Compound, Space group, Case, Functional, Remark, Result
Ag3Au5, "I4/mmm, #139", +2% (110) biaxial strain, EAM (force field), -, strain energy Es 3.214 meV/atom; mean in-plane stress (negative in compression) 1.422 GPa
BiSbS3, "R3m, #160", "uniaxial ε_[1-100] = +3%, ε⊥ = 0", MACE-MPA-0+D3(BJ) (machine-learned potential), -, strain energy Es 4.842 meV/atom; uniaxial stress σ (positive in tension) 2.006 GPa
V2CN, P4/mmm, "-2.4% biaxial strain in the (110) plane, other dimensions held", GFN1-xTB (tight binding), -, strain energy Es 13.99 meV/atom; mean in-plane stress (negative in compression) -12.99 GPa
ordered HgS0.2Se0.8, "R3m, #160", uniaxial strain ε = -1% along [0001], PET-MAD-S 1.6 (machine-learned potential), -, strain energy Es 0.459 meV/atom; uniaxial stress σ (positive in tension) -0.521 GPa
titanium dioxide(B), "C2/m, #12", "uniaxial ε_[010] = +1.5%, ε⊥ = 0", PET-MAD-S 1.6 (machine-learned potential), -, strain energy Es 2.507 meV/atom; uniaxial stress σ (positive in tension) 4.411 GPa
Co2CuAl2, "R-3m, #166", "(0001)-plane biaxial strain: -3.6%, cell clamped out of plane", GGA-PBE, doubtful, strain energy Es 38.40 meV/atom; mean in-plane stress (negative in compression) -13.29 GPa
Cd4SnSiO8, "I-4, #82", uniaxial strain ε = +0.75% along [001], GGA-PBEsol, -, strain energy Es 0.001 meV/atom; uniaxial stress σ (positive in tension) 0.313 GPa
ordered Sn0.25Ge0.75, "R3m, #160", sheared by +4.5% between the [0001] and [1-100] axes, GFN1-xTB (tight binding), -, strain energy Es 4.157 meV/atom; τ_shear 1.057 GPa
Ag3Cu3Bi2, "Pmm2, #25", -3% (001) biaxial strain, PET-MAD-S 1.6 (machine-learned potential), -, strain energy Es 7.059 meV/atom; mean in-plane stress (negative in compression) -1.771 GPa
HfZrO4, P-4m2, +3.6% shear strain between [001] and [110], GGA-PBEsol, -, strain energy Es 1.346 meV/atom; τ_shear 1.108 GPa
ordered CoGe0.25Si0.75, "R3, #146", uniaxial strain ε = -1% along [11-20], MACE-MPA-0+D3(BJ) (machine-learned potential), -, strain energy Es 1.195 meV/atom; uniaxial stress σ (positive in tension) -3.567 GPa
WSSe, P-6m2, -0.8% biaxial strain in the (0001) plane, PET-MAD-S 1.6+D3(BJ) (machine-learned potential), -, strain energy Es 1.990 meV/atom; mean in-plane stress (negative in compression) -2.147 GPa